{"compound": "Fe3Sn2", "space_group": "R-3m", "system": "at 3 GPa", "method": "mBEEF", "computed Eg [eV]": 0.00}